Simulation summary

formula; symmetry; case; theory; remark; result
La2Hf2O7 glass; -; reaction La-O + NH3 → La-NH2 + H-O of one molecule with one La-O bond, at a representative 2.55 Å La–O bond, with the attacked La coordinated by 8 O, and the leaving O by 1 Hf and 3 La at 101°, 111° and 115° to that bond; transition-state theory on r2SCAN+rVV10; "not checked against measurements; a learned potential made the glass; other bonds change too; may be several orders of magnitude too high; the search is unsure in glasses with a metal; the attacked bond doesn't fully break; a higher saddle may lie on the way; no tunnelling or back reaction"; log10(k/s⁻¹) at 25 °C, with the molecule already next to the bond 12.2
a shorted capacitor of polar (Pca21) Hf0.5Zr0.5O2 (111) between Ru(0001) electrodes; -; 6 cation planes thick, ordered alloy, hcp Ru strained to fit the film, abrupt single-domain model, polarization counted from cubic fluorite, with Sn in place of all the outermost cations at its top interface, polarized toward the top interface; PBEsol with a finer k-mesh on r2SCAN+rVV10 geometries; the same calculation in HSE06 missed its lab check; "electron barrier height for polarization directed away from the interface 1.58 eV; electron Schottky barrier height with polarization pointing toward the interface 1.89 eV; hole SBH at the interface on the tail side of the polarization vector 2.47 eV; hole Schottky barrier height with polarization pointing toward the interface 2.16 eV"
Cu; Fm-3m; Ir-C pair (Ir on Cu's site and interstitial C), 108-site supercell, pair separation 3.16 Å, 3 common host neighbors, C coordinated by 6 Cu; RPBE on rescaled r2SCAN geometries; not checked against measurements; binding energy Eb (positive values indicate an attractive interaction) -0.104 eV
TiSi2; Cmcm; He hopping between interstitial positions, in the direction of most rapid transport, [001]; PBEsol + harmonic transition-state theory on rescaled r2SCAN geometries and vibrations; "not checked against measurements; the barrier within one plane is at rougher settings; most of the impurity would be trapped at vacancies, so a measured diffusivity would be lower; reaching this path from the most stable site may cost more"; "common logarithm of the diffusion constant in m² s⁻¹ at 100 °C -17.8; common logarithm of the diffusion constant in m² s⁻¹ at 400 °C -12.6; common logarithm of the diffusion constant in m² s⁻¹ at 800 °C -10.2; diffusion activation energy Q (from the slope of the Arrhenius plot at 400 °C) 0.87 eV; base-10 logarithm of the Arrhenius prefactor for diffusion in m²/s at 400 °C -6.1"
clean Pt(111); -; "C atom (in C2H5; bonded to 3 H and C; one of 2 alike) of the adsorbed product of the step ZnEt* → Zn* + Et* (earlier: ZnEt2 dissociates at its bond to Et), adsorption density 0.94 nm⁻²"; r2SCAN ΔSCF on r2SCAN+rVV10 geometries; "not checked against measurements; the program warned about the relaxation's electronic state; the product may have lower forms"; "C 1s core-level shift vs. C bonded to 3 H and C in gaseous DEZ (adsorbate-free surface work function added) -0.91 eV; initial-state part of the C 1s shift (relative to C bonded to 3 H and C in gaseous ZnEt2, after adding the adsorbate-free surface's work function) 1.32 eV; final-state (screening) part of the C 1s shift (relative to C bonded to 3 H and C in gaseous ZnEt2, after adding the adsorbate-free surface's work function) -2.23 eV"
Si4O5N2/Si(001) stack; -; "N dangling bond (backed by two Si) with O in place of the N (charge 0; 3.6 Å into the amorphous Si4O5N2 from the interface; nearest its centre are O at 0.0 Å, Si at 1.6 Å and Si at 1.6 Å) in a stack"; PBEsol on HSE06 geometries; "atoms' shifts narrowly missed their lab check; one small model of the interface"; "O 1s ΔBE due to the defect (initial state, single atom, r = 3.6 Å from the defect centre) 0.04 eV; Si 2p ΔBE due to the defect (initial state, single atom, r = 3.7 Å from the defect centre) 0.03 eV"
clean Ta(110); -; "surface Ta atom (bonded to 10 Ta, and to C and F of the adsorbate; 0.1 Å above the adsorbate-free surface's top heavy atom; one of 3 alike) beside reacted hexafluorobutadiene (split into 4 × F (on Ta) and C4F2 (on Ta)), adsorption density 0.81 nm⁻²"; r2SCAN on r2SCAN+rVV10 geometries; other products may be lower; "ground-state QTAIM charge of Ta 0.56 e; QTAIM charge of Ta in the presence of the core hole, including the hole's charge -0.14 e; range of initial-state Ta 4f7/2 core-level shifts among like atoms (max − min) 0.18 eV"
reaction Ti(N(CH3)2)2Cl2* → Ti(CH3NCH2)(N(CH3)2)Cl2* + H* on Al-terminated Al3Ti(110) precovered with 17.1 Al per nm²; -; periodic surface cell of 1.4 square nanometres; rev-vdW-DF2; this method missed its lab check on clean surfaces' barriers; "forward activation barrier from the adsorbed reactant 1.23 eV; transition-state energy referenced to the vapour-phase reactant 0.41 eV"
Cl transfer to the surface (SiClF3* → SiF3* + Cl*) on the Si-terminated (112) slab of tetragonal WSi2 with a preadsorbed F layer of 9.6 atoms nm⁻²; -; periodic surface cell of 1.24 square nanometres; harmonic transition-state theory on optB88-vdW//rev-vdW-DF2; "the same calculation in rev-vdW-DF2 missed its lab check on clean surfaces' barriers; the barrier may be too high, as the path starts above the reactants' lowest state; the surface itself rearranges; the layer rearranges into a higher form than its reference, and a lower one may exist; may include a further rebuilding of the surface"; log10 of the probability of reaction per impinging gas molecule at 300 °C, provided the layer does not block it -18.8
amorphous Ga-Zn-O with Ga:Zn = 1:1; -; "12 O atoms (those within 4 Å of the defect) at an O vacancy holding one H (charge +1; as H on metal; the missing O was bonded to 2 Ga and 2 Zn; nearest metals Ga at 1.8 Å, Ga at 2.1 Å, Zn at 2.4 Å, Zn at 2.4 Å and Zn at 3.5 Å)"; r²SCAN; "not checked against measurements; a learned potential made the glass; without the cell's charged background, about 0.2 eV higher per unit of positive charge"; mean initial-state ΔEB(O 1s) relative to the same atoms with no defect 0.15 eV
(101)-oriented alpha-cristobalite SiO2 with a silanol number of 4.9 OH/nm2 (all single silanols); -; "reaction In-O-H* + ZrCl4 → In-O-ZrCl3* + HCl (next cycle's ligand exchange; following O-H* + InMe3 → O-InMe2* + CH4 and then O-InMe2* + H2O → O-InMe(OH)* + CH4 and then O-InMe(OH)* + H2O → O-In(OH)2* + CH4; the grafted In is bonded to one O and one OH of the surface), computational cell spanning 1.63 nm^2"; transition-state theory on RPBE//r2SCAN+rVV10; "r2SCAN+rVV10 missed its lab check on barriers; a lower path may exist; the starting surface has a lower form"; "log10 of the first-order rate constant in s⁻¹ for barrier crossing from the adsorbed state at 100 °C 0.0; log10 of the first-order rate constant in s⁻¹ for barrier crossing from the adsorbed state at 200 °C 2.8; log10 of the first-order rate constant in s⁻¹ for barrier crossing from the adsorbed state at 300 °C 4.7; log10 of the first-order rate constant in s⁻¹ for barrier crossing from the adsorbed state at 400 °C 6.0"
Al vacancy near the interface of Si3N4 on the polar faces of Al0.25Ga0.75N; -; 3.2 Å into the Al0.25Ga0.75N from interface 1, the metal face, (0001), of Al0.25Ga0.75N against Si3N4, site bonded to 4 N; TASK; "one site in one model; the defect moves or rebonds away from this site; a broken-symmetry spin state; the same calculation in HSE06 missed its lab check"; effective electron correlation energy, U_eff, of the defect in charge state 0 0.66 eV